Calculated properties

Q: What does RPBE give for AlNi [Pm-3m] (uniaxial tension along [100] superimposed on a constant hydrostatic pressure of 4 GPa, other stress components relaxed, stress and strain relative to the hydrostatic state) (remark: not checked against measurements; in r2SCAN an instability sets in before the peak)?
A: The ideal tensile strength (first maximum of the true stress) is 40.4 GPa and the engineering tensile strain at peak stress is 60 %.